First-principles data

Crystal & Space group & Method & Result \\
\hline
AmSiBO5 & P3_1 & DFT (r2SCAN) & site moments (Am) 5.45 μB \\
Ca8ZnSn2 & C2/m & DFT (r2SCAN) & site moments (Zn) -0.11 μB \\